## Cu₇Sb [Fm-3m, No. 225]
r²SCAN results
electronic DOS in a window of about ±0.2 eV centered on the Fermi energy: 0.325 states/eV per atom

## PtAg [R-3m], +0.5% biaxial strain in the (0001) plane
PET-OMat-S (machine-learned potential) results
mean atomic volume: 16.5 Å^3/atom

## Sr2Mg2ZnAu3Ga4 [Cm]
MS-B86bl results
remark: doubtful: it includes the strain energy of another functional's geometry
formation energy: -0.58 eV atom⁻¹

## C₃H₉ISn [P2₁/m, No. 11]
rVV10 results
effective mass of electrons: 0.75 m_e

## Ba₂NdRuO₆ [Fm-3m, No. 225]
SOGGA11 results
remark: doubtful
net spin moment: 0.01 μ_B/atom

## CCl2F3I [Cmce]
HSE06+D3 results
calculated smallest direct gap: 3.528 eV
directional harmonic mean hole mass ⟨1/m_h*⟩⁻¹: 1.597 m_e

## YScGe₂O₇ [C2, No. 5]
r²SCAN results
cell length a: 6.829 angstrom
b: 8.845 angstrom
lattice parameter c: 4.895 angstrom
theoretical density: 4.484 g/cm³
nearest-neighbor distance averaged over all atoms: 1.825 angstrom
angle β between the conventional lattice vectors a and c: 101.5 °

## BaMg2Ni3 [P4/mmm]
HSE06 results
calculated VBM–CBM gap: 0.00 eV